DFT results

Compound, Symmetry, Method, Calculated energy difference ΔE (absorption onset minus band gap) [eV], Photon energy hν at the 10 per micron onset of direct absorption [eV], Optical absorption coefficient for vertical transitions at a wavelength of 589 nm [per μm], Ideal solar cell efficiency for a 0.5 μm thick absorber with direct absorption only [%]
GaAlSe2, "I4/mcm, #140", r2SCAN shifted to the HSE06 gap, 1.10, 2.47, 2.5, 6.9
Li7CoN4, P42/nmc, r2SCAN shifted to the HSE06 gap, 0.25, 2.06, 17, 19.5